{"formula": "the aqueous cleavage of the Si-Si bond of SiH(SiH3)2-SiH3 (a cluster model of silicon) by water", "case": "4 further explicit waters, in pure water, direct path with no adduct", "xc": "PBE0-D3(BJ)/SMD//B3LYP-D4", "remark": "this method missed its lab check", "Gibbs energy of the reactant complex relative to the separated reactants (25 °C) [kJ/mol]": 25.5, "Gibbs energy of the transition state relative to the separated reactants (Si-O forms, Si-Si breaks and H transfer, 25 °C) [kJ/mol]": 142.8, "Gibbs energy of the product complex relative to the separated reactants (25 °C) [kJ/mol]": -11.8}
{"formula": "monoclinic HfO2(-111) surface, hydroxylated to 2.3 terminal OH nm⁻² and 2.3 bridging OH nm⁻², with 2.3 H2O nm⁻²", "case": "reaction O-H* + SiH2(NEt2)2 → O-SiH2(NEt2)* + HNEt2 (first ligand exchange), A = 1.31 nm² per surface cell", "xc": "HSE06-D3(BJ)//r2SCAN+rVV10", "remark": "not checked against measurements", "adsorption energy before reaction (negative if bound) [eV]": -1.23, "reaction energy (from the separated reactants to the separated products, at the best site found) [eV]": -1.33}
{"formula": "(101) surface of α-cristobalite SiO2 with 4.9 NH2 groups per nm²", "case": "band of the free N-H stretch of weakly hydrogen-bonded NH2 bonded to Hf and Si (one mode per cell) at the reacting site after the step N-H* + HfCl4 → N-HfCl3* + HCl, in-plane cell area of 1.6 nm²", "xc": "r2SCAN+rVV10", "remark": "such values missed their lab check in r2SCAN+rVV10; one of several forms of this termination; the product may have lower forms", "harmonic wavenumber [cm-1]": 3520, "harmonic wavenumber with D in place of H [cm-1]": 2584}
{"formula": "orthorhombic Hf0.5Zr0.5O2(100) slab supported on non-crystalline SiO2", "case": "Hf atom (bonded to 6 O at 1.94 to 2.56 Å; 2.5 Å from the defect's centre; 1.3 Å into the orthorhombic Hf0.5Zr0.5O2 from the interface) at an O vacancy (charge 0; 3.0 Å into the orthorhombic Hf0.5Zr0.5O2 from the interface) in a stack", "xc": "HSE06 ΔSCF", "remark": "atoms' shifts narrowly missed their lab check; one small model of the interface; the alloy is an ordered stand-in; the frozen core made Hf's shifts 21% too large in test molecules", "core-level Hf 4f binding-energy shift (relative to the same atom without the defect) [eV]": -0.66}
{"formula": "clean Cu(111) surface", "case": "N atom (in NH2; bonded to 2 H, and to 2 Cu of the surface; one of 2 alike) of the adsorbed product of the step N2H4 → NH2* + NH2* (N2H4 dissociates at its N-N bond), coverage = 1.14/nm2", "xc": "r2SCAN on r2SCAN+rVV10 geometries", "remark": "the product may have lower forms", "Bader charge of N (ground state) [e]": -1.25, "Bader charge of N (with the core hole, counting its charge) [e]": -1.23, "adsorbate's gain of Bader electrons with the core hole (which overstates the charge transfer)": 0.57}
{"formula": "near-interface Si dangling bond with two Si and one Ge back-bonds at SiO2 on Si-strained Si0.75Ge0.25(110)", "case": "0.8 Å into the Si0.75Ge0.25 from interface 2, total charge 0, reaction: Si• + H2O → Si-OH + H", "xc": "LC-ωPBE", "remark": "one path at one site in one model; the bonds that change differ from those named; the released atom ends up bonded, not free; an end point may not be fully relaxed; not checked against measurements", "energy of the transition state relative to the neutral dangling bond alone and H2O in the gas [eV]": 1.31, "energy of the final state relative to the neutral dangling bond alone and H2O in the gas [eV]": 0.85}
{"formula": "H transfer to the surface (Si3H8* → SiH3SiH2SiH2* + H*) on the Si-terminated TaSi2(10-12) slab with a preadsorbed I layer of 6.5 atoms nm⁻²", "case": "in-plane cell area 1.53 nm²", "xc": "r2SCAN+rVV10//rev-vdW-DF2", "remark": "the same calculation in rev-vdW-DF2 missed its lab check on clean surfaces' barriers; the surface itself rearranges; an adsorbed state may be short-lived; it may split as it lands; the search may have missed a lower arrangement of the layer; the barrier may be far too high, as the top wasn't joined to the reactant; no saddle, as the path falls straight to the products; further bonds break past the saddle", "energy of the proposed path's top above the adsorbed reactant [eV]": 1.94}
{"formula": "amorphous InGaZnO_x (In/Ga/Zn molar ratio 3/1/1)", "case": "Zn atom (bonded to 4 O at 1.94 to 2.02 Å), quenched structure 5, no defects", "xc": "r²SCAN", "remark": "such values missed their lab check; a learned potential made the glass", "quadrupole coupling C_Q of ⁶⁷Zn [MHz]": 24.2, "field-gradient asymmetry η": 0.60}
{"formula": "amorphous Ga2O3", "case": "O vacancy with one H 2.9 Å away (charge 0; as H on metal; the missing O was bonded to 3 Ga; the metals nearest to the vacant site are Ga at 1.4 Å, Ga at 1.8 Å, Ga at 2.6 Å, Ga at 3.4 Å and Ga at 3.5 Å)", "xc": "HSE06 on r2SCAN geometries", "remark": "not checked against measurements; a learned potential made the glass; this form is never the stable one in HSE06", "standard deviation of the whole ESR pattern from In, Ga and H hyperfine splittings [mT]": 88.7, "standard deviation of the whole ESR pattern from In, Ga and H hyperfine splittings (without the nucleus that adds most) [mT]": 14.2, "participation ratio of the spin (as a share of a cell of about 180 atoms)": 0.031}
{"formula": "β-Si3N4(0001) with respective NH2 and NH surface densities of 6.0 and 6.0 nm⁻²", "case": "reaction Ga-N-H* + TaCl5 → Ga-N-TaCl4* + HCl (next cycle's ligand exchange; following N-H* + GaMe3 → N-GaMe2* + CH4 and then N-GaMe2* + NH3 → N-GaMe(NH2)* + CH4 and then N-GaMe(NH2)* + NH3 → N-Ga(NH2)2* + CH4; the grafted Ga is bonded to one N and one NH2 of the surface), in-plane supercell area of 1.50 nm²", "xc": "transition-state theory on HSE06-D3(BJ)//r2SCAN+rVV10", "remark": "r2SCAN+rVV10 missed its lab check on barriers; the products lie above the transition state", "log10 of the rate constant of crossing the barrier in s⁻¹ (from an intermediate, 100 °C)": 5.6, "log10 of the rate constant of crossing the barrier in s⁻¹ (from an intermediate, 200 °C)": 7.5, "log10 of the rate constant of crossing the barrier in s⁻¹ (from an intermediate, 300 °C)": 8.7, "log10 of the rate constant of crossing the barrier in s⁻¹ (from an intermediate, 400 °C)": 9.5}
{"formula": "short-circuited CoAl/PbTiO3/CoAl (001) heterostructure with Co-terminated CoAl and with PbTiO3 in the tetragonal P4mm phase", "case": "thickness 16 cation planes, TiO2 at the lower interface and PbO at the upper, CsCl-type CoAl electrodes at the film's in-plane lattice constant, abrupt interfaces, one domain", "xc": "PBEsol on r2SCAN+rVV10 geometries", "remark": "not checked against measurements; carriers spilled into the film in r2SCAN+rVV10, so barriers and fields reflect a pinned band edge, not the interface; sensitive to spin; such voltages were far off in lab checks, mostly with the wrong sign", "built-in voltage (top electron barrier minus bottom, at zero displacement field) [V]": -0.02}
{"formula": "initially clean Rh(100) after adsorption of 7.0 Cl atoms per nm²", "case": "removal of one surface atom as RhCl3(g), surface area of 1.15 nm² per cell", "xc": "r2SCAN+rVV10", "remark": "not checked against measurements; an upper bound; its electronic state is in doubt; r2SCAN+rVV10's magnetism here may be an artefact", "removal energy (at the easiest site found, with any ligands taken from the surface) [eV]": 7.08}
{"formula": "amorphous Ga-Zn oxide (Ga:Zn = 1:5)", "case": "O vacancy holding one H (charge 0; as H on metal; the missing O was bonded to 4 Zn; nearest metals Zn at 1.9 Å, Zn at 2.0 Å, Zn at 2.1 Å, Zn at 2.4 Å and Zn at 3.6 Å)", "xc": "HSE06 on r2SCAN geometries", "remark": "not checked against measurements; a learned potential made the glass; this form is never the stable one in HSE06", "standard deviation of the whole ESR pattern from In, Ga and H hyperfine splittings [mT]": 1.3, "standard deviation of the whole ESR pattern from In, Ga and H hyperfine splittings (without the nucleus that adds most) [mT]": 0.4, "participation ratio of the spin (as a share of a cell of about 150 atoms)": 0.043}
{"formula": "gas-phase ion-pair formation e⁻ + AlMe2(NEt2) → AlMe(NEt2)⁺ + CH3⁻ + e⁻", "xc": "CCSD(T)//ωB97X-D3(BJ)", "remark": "not checked against measurements", "thermochemical threshold energy at 0 K [eV]": 9.31}
{"formula": "a-InGaO (In:Ga = 2:1)", "case": "O atom (bonded to 3 In and 1 Ga; 3.85 Å from the defect) at an O vacancy holding two H (charge +2; as one H on metal and a hydroxyl; the missing O was bonded to 4 In; nearest metals In at 2.1 Å, In at 2.2 Å, In at 2.5 Å, In at 2.6 Å and Ga at 3.6 Å)", "xc": "r²SCAN", "remark": "not checked against measurements; a learned potential made the glass; without the cell's charged background, about 0.2 eV higher per unit of positive charge; with the core hole its sign may differ", "initial-state O 1s binding-energy shift (relative to its element's mean in the defect-free film) [eV]": 0.30, "initial-state O 1s binding-energy shift (relative to the same atom without the defect) [eV]": 0.11}
{"formula": "gas-phase conversion of WOF2I2 to WOFI3 via protonolysis by HI with release of HF", "xc": "PW6B95-D3(BJ)//ωB97X-D3(BJ)", "remark": "the same calculation in ωB97M-V missed its lab check on activation energies", "activation enthalpy at 298 K (from separated reactants, singlet path) [kJ/mol]": 59.1}